compound & symmetry & system & theory & remark & result \\
\hline
tetragonal (P42/nmc) ZrO2 with uncompensated vacancies on 6.25% of the O sites & - & stress-free, Zr32O60 cell & hybrid DFT (HSE06) & not checked against measurements & ⟨ε$_∞$⟩ 5.70 \\
amorphous SiO$_2$ with 4.1×10¹⁴ OH/cm² & - & RuO4 adsorbed on a full inhibitor layer of CF3COOH (bound by CF3COOH + OH* → C2O2F3* + H2O; 3.4 per nm²), 1.45 nm² periodic slab, gas held at 10 Pa & transition-state theory on r2SCAN+rVV10 & not checked against measurements; one patch of a glass that a learned potential made; the slab has a lower form; with estimated vibrations & log10 θ$_{mol}$,eq (fractional, non-reactive) at 250 °C -7.8 \\
reaction Cu(dmap)* → Cu(CH3N(CH3)CH2CH(CH2)O)* + H* on Al-terminated θ-CuAl2(001) & - & dmap: 1-dimethylamino-2-propoxide & rev-vdW-DF2 & this method puts whole depositions too far uphill & reaction energy at infinite separation of the adsorbed species 0.19 eV \\
amorphous Ga2O3 & - & Ga atom (bonded to 4 O at 1.82 to 1.90 Å), defect-free, quenched sample 2 & HSE06 on r2SCAN geometries & such values missed their lab check; a learned potential made the glass; the sign means little, as η is near 1 & C_Q (e²qQ/h) of ⁷¹Ga -9.1 MHz \\
non-crystalline GeO$_2$ & - & reaction Ge-O + H2 → Ge-H + H-O of one molecule with one Ge-O bond, bond with the minimum transition-state energy among those sampled & rev-vdW-DF2 on r2SCAN+rVV10 geometries & barely checked against measurements; a learned potential made the glass; probably about 0.2 eV too low, to judge by coupled cluster on molecules; reducing the cations instead may be far more favourable & energy barrier relative to the most stable pre-reaction complex at the bond 1.36 eV \\
Lu5Au2Te2 & Cmce & r2SCAN structure, axes b < c < a & DFT (r2SCAN) & without dispersion, so weakly bound layers or chains may lie too far apart & G/A (ballistic) across (001) 0.267 ×10¹⁵ S/m²; G/A (ballistic) across (100) 0.124 ×10¹⁵ S/m²; G/A (ballistic) across (010) 0.224 ×10¹⁵ S/m²; G/A (ballistic) across (110) 0.209 ×10¹⁵ S/m²; G/A (ballistic) across (101) 0.244 ×10¹⁵ S/m²; G/A (ballistic) across (011) 0.240 ×10¹⁵ S/m² \\
gaseous C2F2 & - & name: difluoroacetylene & CCSD(T)//ωB97X-D3(BJ) & - & IE_v 11.46 eV; ionization energy (adiabatic) 11.13 eV; AEA 0.61 eV \\
gas-phase abstraction Ir(EtCp)(chd) + H → Ir(cyclo[C(CH2CH2)CHCHCHCH])(chd) + H2 & - & chd: 1,3-cyclohexadiene & transition-state theory with Eckart tunneling on r2SCAN-D4//ωB97X-D3(BJ) & not checked against measurements & log10 of the high-pressure-limit rate constant (cm³ molecule⁻¹ s⁻¹) at 100 °C -12.3; log10 of the high-pressure-limit rate constant (cm³ molecule⁻¹ s⁻¹) at 200 °C -12.0; log10 of the high-pressure-limit rate constant (cm³ molecule⁻¹ s⁻¹) at 300 °C -11.8; log10 of the high-pressure-limit rate constant (cm³ molecule⁻¹ s⁻¹) at 400 °C -11.6 \\
additional Mo atom in porous low-k organosilicate (SiCOH) containing two CH3 groups for every three Si & - & defect charge 0, ensemble average over cells & DD-PBE0 on r2SCAN geometries & not checked against measurements; the glass is a bond-switching model; a saddle is unconfirmed & migration barrier over 10 Å from the lowest-energy site 2.54 eV \\
the gas-phase reaction MoO2(iPr-amd)2 + H2 → MoO2H(iPr-amd) + HiPr-amd & - & iPr-amd: N,N'-diisopropylacetamidinato & r2SCAN-D4//PBE0-D3(BJ) & not checked against measurements & one-step enthalpic barrier at 298 K, measured from the isolated reactants 119.2 kJ/mol \\
N(CH$_3$)$_2$ adsorbed on the Co/Si-terminated CoSi(100) surface & - & - & rev-vdW-DF2 & - & shortest interfacial N–Si bond, adsorbate N to surface Si 1.85 Å; shortest interfacial N–Co bond, adsorbate N to surface Co 2.08 Å; C–H bond length in the adsorbate 1.10 Å; length of the longest C-N bond within the adsorbed species 1.48 Å \\
hexagonal lanthanum(III) oxide & - & scandium replacing lanthanum, lowest-energy configuration for each charge state & hybrid DFT (HSE06) & not checked against measurements & charge-state -1 relaxation volume, Fermi level pinned to the valence band edge -2.3 Å^3; charge-state -1 relaxation volume, Fermi level pinned to the conduction band edge -3.1 Å^3 \\
Ru(0001) with a quarter monolayer of atomic oxygen adsorbed at hcp hollows in a (2×2) arrangement & - & surface O atom (bonded to Ru, and to Si of the adsorbate; 0.9 Å above the adsorbate-free surface's top heavy atom) beside reacted SiBr4 (split into Br2Si (on O and Ru) and 2 × Br (on Ru)), 0.99 nm⁻² coverage & r2SCAN on r2SCAN+rVV10 geometries & other products may be lower & Bader effective charge of oxygen in the ground state -1.32 e; Q$_{Bader}$ of O (final state, incl. core-hole charge) -0.85 e \\
H-free amorphous silicon oxycarbide with 9 at.% C (Si$_{42}$C$_{10}$O$_{64}$ model) & - & reaction Si-C + H2 → Si-H + H-C of one molecule with one Si-C bond, at one 1.92 Å bond picked as typical, with the attacked Si bonded to 2 O and 2 C, and the leaving C to 4 Si at angles of 100°, 110° and 113° to the bond, at the transition state & r2SCAN+rVV10 & the glass is a bond-switching model; other bonds change too & Bader effective charge of the Si being attacked 3.00 e; Bader charge on the leaving C atom -2.34 e; Bader charge of the molecule's attacking hydrogen -0.45 e; q$_{Bader}$(transferred H) 0.05 e \\
Mo substituting for one Co atom at a depth of 3.8 Å in Si-terminated CoSi$_2$(111) & - & - & r2SCAN+rVV10 on rescaled rev-vdW-DF2 geometries & the same calculation in rev-vdW-DF2 missed its lab check on pure metals; the thin clean slab is slightly more stable with its upper planes slid; a whole plane shifted sideways, so it may depend on the slab's size & incorporation energy of Mo in place of Co with respect to crystalline Mo and ferromagnetic crystalline Co 2.28 eV \\
Rh(acac)3 on Rh(111) with 10.2 preadsorbed Si atoms per nm² & - & 1.57 nm² cell, acac: acetylacetonate & rev-vdW-DF2 & this method missed its lab check on clean surfaces & E$_{ad}$ (negative = bound) -1.95 eV; shift in adsorption energy vs. the clean surface (positive if weaker) 0.49 eV \\